We ran rev-vdW-DF2//r²SCAN+rVV10 on MoCl5 adsorbed on a full inhibitor layer of (dimethylamino)trimethylsilane (bound by SiMe3(NMe2) → SiC3H9* + C2H6N*; 0.8 per nm²) on pristine amorphous HfO2 (1.19 nm² cell) (remark: not checked against measurements; includes a rearrangement of the surface; one patch of a glass that a learned potential made) and found that its E_ads of the molecule (negative = bound) is -2.69 eV.